Formula & Space group & System & Functional & Remark & E_surf [J m-2] & measured \\
\hline
ScZrIn & P6₃/mmc & (10-10) slab, 4.3 Å film & HSEsol+SOC & doubtful: it includes the strain energy of another functional's geometry & 1.61 & - \\
Pt₂Au & I4/mmm & (100) slab, 8.4 Å film & HSE06 & doubtful: it includes the strain energy of another functional's geometry & 1.66 & - \\
Sr₂SbBr & I4₁/amd & (101) slab, 17.5 Å film & r2SCAN & - & 0.41 & - \\
ordered Hf₀.₂Zr₀.₈C & I4/mmm & (110) slab, 9.3 Å film & HSE06 & doubtful: it includes the strain energy of another functional's geometry & 1.77 & - \\
TiNb₃ & Fm-3m & (110) slab, 18.4 Å film & r2SCAN+SOC & - & 2.10 & - \\
vanadium(IV) oxide & Cmcm & (110) slab, 9.3 Å film & PBEsol & - & 1.15 & - \\
In2AlNP2 & Imm2 & (010) surface, 9.8 Å film & LDA & doubtful: it includes the strain energy of another functional's geometry & 0.94 & - \\
Lu₅Ir₂ & C2/c & (001) slab, 3.5 Å film & r2SCAN & - & 1.29 & - \\
ZrInSn & Cmcm & (001) slab, 8.3 Å film & r2SCAN+SOC & doubtful: it includes the strain energy of another functional's geometry & 1.19 & - \\
Ca₃Sc₂HfAs₆ & C2/m & (010) slab, 11.8 Å film & optPBE-vdW & doubtful: it includes the strain energy of another functional's geometry & 0.90 & - \\
YNi₄ZnSn₂ & R-3m & (11-20) slab, 6.3 Å film & r2SCAN+rVV10 & - & 1.62 & - \\
Ba2AuP & R-3m & (11-20) surface, 18.5 Å film & WC & doubtful: it includes the strain energy of another functional's geometry & 0.58 & - \\
Bi₂Te₂Se & P2₁/m & (100) slab, 12.3 Å film & optB86b-vdW & doubtful: it includes the strain energy of another functional's geometry & 0.27 & - \\
Sr3Cu4Al2 & C2/m & (110) surface, 12.0 Å film & r2SCAN & - & 0.97 & - \\
ScBiSe₃ & P2₁/m & (010) slab, 5.9 Å film & r2SCAN & - & 0.66 & - \\
Na₃VBr₆ & C2 & (100) slab, 13.4 Å film & r2SCAN & - & 0.23 & - \\
YbNi4As2 & P42/mnm & (001) surface, 5.5 Å film & PET-OMat-S (machine-learned potential) & - & 1.53 & - \\
YTlGeBr₆ & P312 & (11-20) slab, 7.2 Å film & PBEsol & - & 0.16 & - \\
AgZn₂GaS₄ & I-42m & (100) slab, 13.7 Å film & PBEsol & - & 0.78 & - \\
TmHg & Pm-3m & (110) surface, 5.2 Å film & r2SCAN & doubtful: the cells may be in different spin or electronic states, so their differences needn't come from the stated change & 0.66 & - \\
KCdBiCl₆ & P312 & (11-20) slab, 13.8 Å film & r2SCAN & - & 0.22 & - \\
Zn₆S₅Te & C2 & (100) slab, 11.6 Å film & PBEsol & - & 0.51 & - \\
Sr4HgPb2 & R-3m & (0001) surface, 9.2 Å film & HSE06 & doubtful: it includes the strain energy of another functional's geometry & 0.35 & - \\
gold & R-3m & (0001) slab, 4.8 Å film & PBEsol+D3(BJ) & doubtful: it includes the strain energy of another functional's geometry & 1.70 & Au (Fm-3m): mean surface energy 1.41 J/m² (at melting point, in vacuum, zero creep) \\
potassium sulfhydrate & Cmcm & (100) slab, 4.6 Å film & WC & doubtful: it includes the strain energy of another functional's geometry & 0.14 & - \\
Pt₂Sn & I4/mmm & (100) slab, 9.8 Å film & HSEsol & doubtful: it includes the strain energy of another functional's geometry & 1.51 & - \\
V3AsN & Cmcm & (110) surface, 11.7 Å film & HSE06 & doubtful: it includes the strain energy of another functional's geometry & 1.82 & - \\
Fe₂NiGa & I4/mmm & (100) slab, 6.9 Å film & PET-OMat-S (machine-learned potential) & - & 2.01 & - \\
Ti₃MoSi₄ & Cmc2₁ & (010) slab, 9.9 Å film & HSE06 & doubtful: it includes the strain energy of another functional's geometry & 2.51 & - \\
TiPd₂In & P6₃/mmc & (11-20) slab, 8.7 Å film & HSE06 & doubtful: it includes the strain energy of another functional's geometry & 1.61 & - \\
FeGa2Al6 & P-62m & (10-10) surface, 6.1 Å film & r2SCAN & - & 0.87 & - \\
CuAsTe3 & Cmc21 & (010) surface, 9.3 Å film & PBEsol & - & 0.26 & - \\